Computed values

Pt2GeSi (Pmc21), (010) surface, 18.2 Å film by DFT (r2SCAN) -> D(E) averaged from about 0.2 eV below to about 0.2 eV above E_F 0.357 states/eV per atom
CuCoSi2 (Pmc21, #26), (010) face, 5.8 Å thick by DFT-PBE -> D(E) averaged from about 0.2 eV below to about 0.2 eV above E_F 0.647 states/eV per atom
W2GeSi3 (Imma, #74), (001) face, 12.0 Å thick by DFT-PBE -> D(E) averaged from about 0.2 eV below to about 0.2 eV above E_F 0.548 states/eV per atom
ε-InAu3, (100) face, 9.4 Å thick by LDA (VWN) -> D(E) averaged from about 0.2 eV below to about 0.2 eV above E_F 0.416 states/eV per atom
rock-salt yttrium monoarsenide (Fm-3m, #225), (001) face, 5.8 Å thick by DFT-PBE (remark: doubtful) -> D(E) averaged from about 0.2 eV below to about 0.2 eV above E_F 0.043 states/eV per atom
iron diantimonide (FeSb2) (Pnnm, #58), (010) face, 6.4 Å thick by DFT (r2SCAN) (remark: doubtful) -> D(E) averaged from about 0.2 eV below to about 0.2 eV above E_F 0.336 states/eV per atom
In2PAs (R-3m) by DFT (r2SCAN) -> D(E) averaged from about 0.2 eV below to about 0.2 eV above E_F 0.498 states/eV per atom, Fermi-surface average of v_F 6.833 10⁵ m/s
InLi3 (I4/mmm, #139), (100) face, 4.2 Å thick by DFT (r2SCAN) -> D(E) averaged from about 0.2 eV below to about 0.2 eV above E_F 0.443 states/eV per atom
NbTaN2 (P-6m2, #187), (11-20) face, 4.4 Å thick by DFT-PBEsol -> D(E) averaged from about 0.2 eV below to about 0.2 eV above E_F 0.826 states/eV per atom
MoNbSi4 (Cmmm, #65), (100) face, 6.9 Å thick by DFT-PBEsol -> D(E) averaged from about 0.2 eV below to about 0.2 eV above E_F 0.762 states/eV per atom
NiPtRu2 (C2/m, #12) by r2SCAN+rVV10 -> D(E) averaged from about 0.2 eV below to about 0.2 eV above E_F 1.421 states/eV per atom, Fermi-surface average of v_F 3.100 10⁵ m/s
Ca, (110) film, about 14 Å thick by PBE+D3 -> D(E) averaged from about 0.2 eV below to about 0.2 eV above E_F 1.322 states/eV per atom
NiCoSi4 (R-3m, #166) by revPBE -> D(E) averaged from about 0.2 eV below to about 0.2 eV above E_F 0.171 states/eV per atom
SnMgNi2 (Fm-3m, #225), (110) face, 10.8 Å thick by DFT-PBE -> D(E) averaged from about 0.2 eV below to about 0.2 eV above E_F 0.561 states/eV per atom
gold (Au) (Fm-3m, #225), (111) face, 11.8 Å thick by WC -> D(E) averaged from about 0.2 eV below to about 0.2 eV above E_F 0.311 states/eV per atom
Sn2Cu2La (P4/nmm, #129), (100) face, 4.5 Å thick by DFT-PBEsol (remark: doubtful) -> D(E) averaged from about 0.2 eV below to about 0.2 eV above E_F 0.381 states/eV per atom